First-principles data

GW (G0W0 from PBE) gives trigonal K₃Cl₂Br in P3̄m1 a calculated band gap of 7.40 eV.

r²SCAN predicts that Ga2Al2As3Sb in R3m (on the lattice of Ga2Al2P3Sb) has a calculated band gap of 0.70 eV.

HISS predicts that Nb7Ru in Im-3m (+4.5% uniaxial strain along [001], other dimensions held) has a calculated band gap of 0.00 eV.

LDA predicts that monoclinic V₄Cd₅O₁₂ in C2/c (constrained to the V₄Mn₅O₁₂ lattice) has a calculated band gap of 0.00 eV.

LDA predicts that CuGePSe in R3m has a calculated band gap of 0.00 eV.

HSE06 gives monoclinic SnZn₅SeTe₅ in Cm a calculated band gap of 1.21 eV.

HSE06 gives triclinic Al₅Ga₃P₄As₄ in P1 (-1.5% uniaxial strain parallel to [100]) a calculated band gap of 0.00 eV.

WC predicts that orthorhombic Sr₂CdSb₂ in Cmc2₁ (constrained to the Ba₂CdSb₂ lattice) has a calculated band gap of 0.52 eV.

DSH gives trigonal Hf₂TiSiC₄ in P3m1 (P3m1 site ordering, fraction of unlike pairs = 10%) a calculated band gap of 1.44 eV.

r²SCAN predicts that tetragonal TaNi₆Si in P4/mmm (constrained to the TaNi₆Ga lattice) has a calculated band gap of 0.00 eV.

r²SCAN gives rhombohedral Au₂AgSn in R3m a calculated band gap of 0.00 eV.

rVV10 predicts that tetragonal Ti₆IrCu in I4/mmm has a calculated band gap of 0.00 eV.

revPBE0 predicts that stannite Cu₂CdSiTe₄ in I4̄2m has a calculated band gap of 1.97 eV.

MGGAC predicts that Na3CrO4 in I-42m has a calculated band gap of 0.00 eV.

GGA-PBEsol predicts that WCo4Rh4 in Cm has a calculated band gap of 0.00 eV.

CAM-B3LYP gives MgCd4Zn3Se8 in P3m1 (on the lattice of MgCd4Zn3S8) a calculated band gap of 4.66 eV.